r2SCAN+rVV10 predicts that Y-doped wurtzite AlN with Y on 8.33% of cation sites, confined to alternate (0001) planes (no external stress, supercell composition Al44Y4N48) has a ρ of 3.516 g/cm^3, an effective polar phonon frequency (⊥ c) of 635 cm^-1 and an ω_eff,∥ of the polar phonons (∥ c) of 578 cm^-1.

rev-vdW-DF2 predicts that solid Ti(C13H21)Cl3 (C13H21 has SMILES CCCC[c-]1c(C)c(C)c(C)c1C) (molecular crystal, space group Pbca, 8 formula units per primitive cell) has a ρ of 1.447 g/cm^3, a smallest of the lattice parameters a, b and c of 13.062 angstrom, a middle lattice constant of 15.049 angstrom and a maximum cell length of 15.484 angstrom.

r2SCAN+rVV10 predicts that Hf0.5Zr0.5O2 in the monoclinic P21/c structure with 1.56% O-site vacancies, uncompensated (fully relaxed, single Hf16Zr16O63 SQS) has a ρ of 7.995 g/cm^3 and an effective IR-active phonon frequency of 351 cm^-1.

r2SCAN+rVV10 predicts that tetragonal (P42/nmc) ZrO2 with Mg on 3.12% of the cation sites and compensating vacancies on 1.56% of the O sites (clamped to the polar phase's (001) plane at -3% biaxial strain, in its own lowest orientation, one quasi-random Zr31MgO63 cell) has a ρ of 6.122 g/cm^3 and an effective IR-active phonon frequency of 243 cm^-1.

r2SCAN+rVV10 gives Mg and Zr co-doped wurtzite AlN (8.33% and 8.33% of cation sites, respectively) ((0001) film, biaxial strain ε = -1%, one quasi-random cation arrangement in an Al40Mg4Zr4N48 cell) a ρ of 3.553 g/cm^3, an effective polar phonon frequency (⊥ c) of 649 cm^-1 and an ω_eff,∥ of the polar phonons (∥ c) of 558 cm^-1.

r2SCAN+rVV10 predicts that the P21/c phase of HfO2 (+2% biaxial strain relative to the polar phase's (001) plane, lowest-energy orientation for this phase) has a ρ of 10.152 g/cm^3 and an effective IR-active phonon frequency of 346 cm^-1.

r2SCAN+rVV10 predicts that wurtzite ZnO with 8.33% Ca on the cation sublattice ((0001) film, biaxial strain ε = 0%, one quasi-random cation arrangement in a Zn44Ca4O48 cell) has a ρ of 5.455 g/cm^3, an effective polar phonon frequency (⊥ c) of 402 cm^-1 and an ω_eff,∥ of the polar phonons (∥ c) of 368 cm^-1.

r2SCAN+rVV10 predicts that wurtzite ZnO with 4.17% Ca on the cation sublattice (fully relaxed, single Zn46Ca2O48 SQS) has a ρ of 5.611 g/cm^3, an effective polar phonon frequency (⊥ c) of 404 cm^-1 and an ω_eff,∥ of the polar phonons (∥ c) of 378 cm^-1.

r2SCAN+rVV10 gives tetragonal P42/nmc HfO2 with Al and Nb substituting 6.25% and 6.25% of the cations, respectively (coherent with the (001) plane of the polar phase at -2% biaxial strain, in its own most stable orientation, one SQS supercell (Hf28Al2Nb2O64)) (remark: the tetragonal cell is distorted, and is tetragonal only on average) a ρ of 9.890 g/cm^3 and an effective IR-active phonon frequency of 261 cm^-1.

r2SCAN+rVV10 predicts that Pca2_1 Hf0.5Zr0.5O2:Ge with 3.12% Ge on the cation sublattice and 3.12% uncompensated O vacancies on the O sublattice (fully relaxed, single Zr16Hf15GeO62 SQS) has a ρ of 8.038 g/cm^3 and an effective IR-active phonon frequency of 307 cm^-1.

r2SCAN+rVV10 gives wurtzite ZnO with 25% Be on the cation sublattice ((0001) film, biaxial strain ε = 0%, one quasi-random cation arrangement in a Zn36Be12O48 cell) a ρ of 5.436 g/cm^3, an effective polar phonon frequency (⊥ c) of 456 cm^-1 and an ω_eff,∥ of the polar phonons (∥ c) of 421 cm^-1.

r2SCAN+rVV10 gives polar orthorhombic (Pca21) ZrO2 with Sc on 6.25% of the cation sites and compensating vacancies on 1.56% of the O sites ((001) film, biaxial strain ε = 0%, one quasi-random cation arrangement in a Zr30Sc2O63 cell) a ρ of 5.871 g/cm^3 and an effective IR-active phonon frequency of 305 cm^-1.

PBEsol predicts that a random distribution of interstitial oxygen in Ni2Al3 (P-3m1) (concentration of 6.0 per 100 lattice sites, initially placed at the site identified by a DFT search) (remark: the interstitials may not be on their most stable site; many interstitials left their starting site; not fully relaxed) has a mass density of 4.85 g/cm^3 and a relative volume difference from the pristine crystal with the same number of sites (uncertain by 0.5 percentage points or more) of 3.1 %.

r2SCAN+rVV10 gives polar orthorhombic (Pca21) ZrO2 with In on 6.25% of the cation sites and compensating vacancies on 1.56% of the O sites ((111) film at +2% biaxial strain, one quasi-random Zr30In2O63 cell) a ρ of 5.927 g/cm^3 and an effective IR-active phonon frequency of 277 cm^-1.

r2SCAN+rVV10 predicts that P42/nmc-phase Hf0.5Zr0.5O2 (tetragonal) (coherent with the (111) plane of the polar phase at 0% biaxial strain, in its own most stable orientation, one SQS supercell (Hf16Zr16O64)) has a ρ of 8.317 g/cm^3 and an effective IR-active phonon frequency of 176 cm^-1.

r2SCAN+rVV10 gives polar o-Hf0.5Zr0.5O2 with 25% of the cations replaced by Ce (fully relaxed, single Hf12Zr12Ce8O64 SQS) a ρ of 7.868 g/cm^3 and an effective IR-active phonon frequency of 267 cm^-1.

r2SCAN+rVV10 gives wurtzite Al0.75Sc0.25N with Zn on 2.08% of the cation sites and O on 2.08% of the anion sites (fully relaxed, single Al35Sc12ZnN47O SQS) a ρ of 3.421 g/cm^3, an effective polar phonon frequency (⊥ c) of 619 cm^-1 and an ω_eff,∥ of the polar phonons (∥ c) of 514 cm^-1.

r2SCAN+rVV10 gives Ca and Hf co-doped wurtzite AlN (8.33% and 8.33% of cation sites, respectively) ((0001) film, biaxial strain ε = -3%, one quasi-random cation arrangement in an Al40Ca4Hf4N48 cell) a ρ of 4.212 g/cm^3, an effective polar phonon frequency (⊥ c) of 650 cm^-1 and an ω_eff,∥ of the polar phonons (∥ c) of 579 cm^-1.

r2SCAN+rVV10 gives the tetragonal P42/nmc phase of Hf0.5Zr0.5O2 with Al (6.25% of cation sites) and Gd (6.25% of cation sites), charge-balanced by vacancies on 3.12% of the O sublattice (fully relaxed, single Hf14Zr14Al2Gd2O62 SQS) (remark: the tetragonal cell is distorted, and is tetragonal only on average) a ρ of 7.961 g/cm^3 and an effective IR-active phonon frequency of 270 cm^-1.

r2SCAN+rVV10 predicts that tetragonal (P42/nmc) Hf0.5Zr0.5O2 with La on 6.25% of the cation sites and Ta on 6.25% of the cation sites (stress-free, one quasi-random Hf14Zr14La2Ta2O64 cell) has a ρ of 8.313 g/cm^3 and an effective IR-active phonon frequency of 187 cm^-1.

r2SCAN+rVV10 gives tetragonal (P42/nmc) Hf0.5Zr0.5O2 with Ce on 6.25% of the cation sites (clamped to the polar phase's (111) plane at -1% biaxial strain, in its own lowest orientation, one quasi-random Hf15Zr15Ce2O64 cell) a ρ of 8.270 g/cm^3 and an effective IR-active phonon frequency of 155 cm^-1.

r2SCAN+rVV10 gives polar orthorhombic (Pca21) HfO2 with Mg on 3.12% of the cation sites and compensating vacancies on 1.56% of the O sites ((001) film at +1% biaxial strain, one quasi-random Hf31MgO63 cell) a ρ of 10.149 g/cm^3 and an effective IR-active phonon frequency of 298 cm^-1.

r2SCAN+rVV10 gives tetragonal (P42/nmc) ZrO2 (clamped to the polar phase's (011) plane at -2% biaxial strain, in its own lowest orientation) a ρ of 6.182 g/cm^3 and an effective IR-active phonon frequency of 194 cm^-1.

PBEsol gives aluminum atoms randomly occupying tantalum lattice sites in Al3Ta (tantalum trialuminide) (I4/mmm) (D0₂₂ structure, 6.2 defects per 100 lattice sites, i.e. 25% of the Ta sublattice) a mass density of 5.86 g/cm^3 and a relative volume difference from the pristine crystal with the same number of sites (uncertain by 0.5 percentage points or more) of 1.5 %.

r2SCAN+rVV10 predicts that Ge-doped monoclinic Hf0.5Zr0.5O2 (P21/c) with 25% of cation sites substituted (fully relaxed, single Hf12Zr12Ge8O64 SQS) (remark: the monoclinic phase is strongly distorted) has a ρ of 7.522 g/cm^3 and an effective IR-active phonon frequency of 311 cm^-1.

rev-vdW-DF2 predicts that solid Sn(C7H11N2)2 (C7H11N2 has SMILES CN(C)Cc1ccc[n-]1) (P21/c molecular crystal with 4 formula units in the primitive unit cell) has a ρ of 1.576 g/cm^3 and a length of the crystallographic unique axis of 11.305 angstrom.

r2SCAN+rVV10 predicts that Sn-doped t-HfO2 (P42/nmc) with 6.25% cation substitution and 3.12% of O sites vacant, the vacancies left uncompensated (fully relaxed, single Hf30Sn2O62 SQS) (remark: the tetragonal cell is distorted, and is tetragonal only on average) has a ρ of 10.285 g/cm^3.

rev-vdW-DF2 predicts that solid La(C13H23)3 (C13H23 has SMILES C=C(C=C([CH2-])C(C)(C)C)C(C)(C)C) (P-1 molecular crystal with 2 formula units in the primitive unit cell) has a ρ of 1.210 g/cm^3.

r2SCAN+rVV10 predicts that wurtzite ZnO with Ga on 4.17% of the cation sites and compensating vacancies on 2.08% of the cation sites (stress-free, one quasi-random Zn45Ga2O48 cell) has a ρ of 5.697 g/cm^3, an effective polar phonon frequency (⊥ c) of 400 cm^-1 and an ω_eff,∥ of the polar phonons (∥ c) of 357 cm^-1.

r2SCAN+rVV10 predicts that tetragonal (P42/nmc) ZrO2 with Si on 6.25% of the cation sites and Sn on 6.25% of the cation sites (stress-free, one quasi-random Zr28Si2Sn2O64 cell) (remark: the tetragonal cell is distorted, and is tetragonal only on average) has a ρ of 5.977 g/cm^3.

PBEsol gives a-W60N15O25 (melt-and-quench method) (remark: its elements have begun to separate, so it may depend on the cell's size; a learned potential made the glass) a ρ of 14.7 g/cm^3.

rev-vdW-DF2 gives solid Si12H12O18 (SMILES O1[SiH]2O[SiH]3O[SiH]4O[SiH]1O[SiH]1O[SiH](O2)O[SiH]2O[SiH]5O[SiH](O[SiH](O2)O3)O[SiH](O[SiH](O5)O1)O4) (molecular lattice, primitive orthorhombic, sp. gr. Pbca, Z = 8) a ρ of 1.866 g/cm^3, a smallest of the lattice parameters a, b and c of 14.346 angstrom, a middle lattice constant of 15.103 angstrom and a maximum cell length of 20.939 angstrom.